1. AlB2-type CaGa2 (space group P6/mmm): r2SCAN shear modulus μ 34 GPa, Young modulus 84 GPa
2. BaSbO2Cl (space group Cmcm): r2SCAN+rVV10 ρ_calc 5.26 g/cm³, signed distance to the hull of all other phases (positive above) -60 meV/atom, cohesive energy Ec 4.77 eV atom⁻¹
3. Tb4Rh7As6 (space group Im-3m): r2SCAN ρ_calc 10.24 g/cm³, signed distance to the hull of all other phases (positive above) 4 meV/atom, density of states at the Fermi level 0.41 per eV per atom
4. LiLaO2 (space group P21/c), (11-1) surface: r2SCAN surface energy σ 0.79 J/m²